Formula, Space group, Case, Method, Result
Y3ScAg2 intermetallic, P4/mmm, "(110) surface plane, 10.0 Å thick", PBEsol, "near-Fermi-level density of states (DOS, window half-width ≈ 0.2 eV) 1.151 states/eV per atom"
Zr6CO2, P-31m, -, r2SCAN+rVV10, "near-Fermi-level density of states (DOS, window half-width ≈ 0.2 eV) 0.780 states/eV per atom"
VPd3Cu2 intermetallic, -, "(101) film, approximately 13 Å in thickness, {301}-oriented with respect to the parent tetragonal axes", r2SCAN, "near-Fermi-level density of states (DOS, window half-width ≈ 0.2 eV) 0.699 states/eV per atom"
FeCo2Ni intermetallic, P4mm, -, HSE06, "near-Fermi-level density of states (DOS, window half-width ≈ 0.2 eV) 0.476 states/eV per atom; spin polarisation of the electronic states near the Fermi level -61.63 %; maximum spin magnetic moment on a single atom 3.092 Bohr magnetons"
AuBiAs, P213, "(001) surface, 9.8 Å film", r2SCAN, "near-Fermi-level density of states (DOS, window half-width ≈ 0.2 eV) 0.307 states/eV per atom"
BaLa2Co, P-3m1, "(11-20) surface, 8.1 Å film", PBEsol, "near-Fermi-level density of states (DOS, window half-width ≈ 0.2 eV) 1.305 states/eV per atom"
HfRhPtIn intermetallic, I-4m2, -, v2-sregTM, "near-Fermi-level density of states (DOS, window half-width ≈ 0.2 eV) 0.321 states/eV per atom; mean magnitude of the group velocity on the Fermi surface 3.016 10⁵ m/s"
Ca2Mg2Cu, R-3m, -, HSE06, "near-Fermi-level density of states (DOS, window half-width ≈ 0.2 eV) 0.415 states/eV per atom"